Simulation summary

## Zr8Co2C in C2/m
r2SCAN results
ε_2 at 3 eV excluding the intraband (Drude) term: 15
ε_2 at 5 eV excluding the intraband (Drude) term: 9.0

## YSc2GaO in P4/mmm
r2SCAN results
ε_2 at 3 eV excluding the intraband (Drude) term: 10
ε_2 at 5 eV excluding the intraband (Drude) term: 6.5